Computed values

According to optB88-vdW//rev-vdW-DF2, CH₂CCH on the Al/Ir-terminated (110) surface of IrAl (remark: the same calculation in rev-vdW-DF2 missed its lab check) has a formation energy (against CH4(g) and H2(g)) of 2.93 eV.

At the r²SCAN+rVV10//rev-vdW-DF2 level, BCl₂ on the (111) surface of molybdenum (remark: the same calculation in rev-vdW-DF2 missed its lab check) shows a formation energy (against HCl(g), BH3(g) and H2(g)) of -3.50 eV.

At the HISS level, interstitial H near the interface of pseudomorphic Si0.75Ge0.25 on Si(001) (1.3 Å into the Si0.75Ge0.25 from interface 1, bonded to 2 Si at charge +1, bonded to 1 Si at charge -1, Fermi level at the VBM of Si0.75Ge0.25, against H2 molecules) (remark: one site in one model; its depth differs with its charge; not checked against measurements) shows a formation energy (charge +1) of 0.96 eV.

At the optB88-vdW//rev-vdW-DF2 level, the CH₃CH₂CHC adsorbate on (021)-oriented C49 TiSi₂ terminated by its Si plane (lattice constants a < c < b) (remark: the same calculation in rev-vdW-DF2 missed its lab check) shows a formation energy (against CH4(g) and H2(g)) of 3.17 eV.

At the optB88-vdW//rev-vdW-DF2 level, adsorbed H atom on N-precovered Ir(211), N precoverage 3.7 × 10¹⁴ cm⁻² (1.09 nm² cell) (remark: the same calculation in rev-vdW-DF2 missed its lab check on clean surfaces) shows a formation energy (against H2(g)) of -0.33 eV and a change in adsorption energy from the clean surface (positive if weaker) of 0.38 eV.

At the HISS level, interstitial F in a-InGaZnO₄ at a reduced density of 5.53 g/cm³ (at a site where it rests at charge -1 as a fluoride ion, with F bonded to Zn at 1.95 Å, Zn at 2.08 Å, Fermi level at the conduction band minimum, against ½F2) (remark: a learned potential made the glass; not checked against measurements; one site in one model) shows a formation energy (charge -1) of -3.62 eV.

At the r²SCAN+rVV10//rev-vdW-DF2 level, CH₃CH(CH₂)CH₃(ads) on RuAl(100) with Al termination (remark: the same calculation in rev-vdW-DF2 missed its lab check) shows a formation energy (against CH4(g) and H2(g)) of 2.22 eV.

At the r²SCAN+rVV10//rev-vdW-DF2 level, Cu(cyclo[CH2CH2CHCHCH2CHCHCH]) adsorbed on Al-terminated θ-CuAl2(001) (remark: the same calculation in rev-vdW-DF2 missed its lab check) shows a formation energy (against Cu(s), CH4(g) and H2(g)) of 8.30 eV.

At the rev-vdW-DF2 level, Nb(CH₃O)₂(ads) on NbSi₂(10-12) with Si termination (remark: this method missed its lab check) shows a formation energy (against Nb(s), CH4(g), H2O(g) and H2(g)) of -0.48 eV.

At the HISS level, H_i near the SiO₂/Si-strained Si₀.₇₅Ge₀.₂₅(001) interface (2.0 Å into the amorphous SiO2 from interface 2, bonded to 1 O at charge +1, bonded to 1 H at charge -1, Fermi level at the VBM of Si0.75Ge0.25, against H2 molecules) (remark: one site in one model; not checked against measurements) shows a formation energy (charge +1) of 0.62 eV.

At the HISS level, an O vacancy near the interface of amorphous Al2O3 on amorphous SiO2 (2.6 Å into the amorphous Al2O3 from interface 1, at a site bonded to 3 Al, Fermi level at the VBM of amorphous Al2O3, against O2 molecules) (remark: one site in one model; not converged with the cell's size; not checked against measurements) shows a formation energy (charge -2) of 18.91 eV.

At the r²SCAN+rVV10//rev-vdW-DF2 level, CHCHCH on the (211) surface of rhodium (remark: the same calculation in rev-vdW-DF2 missed its lab check; the slab's lower magnetic state isn't used) shows a formation energy (against CH4(g) and H2(g)) of 2.50 eV.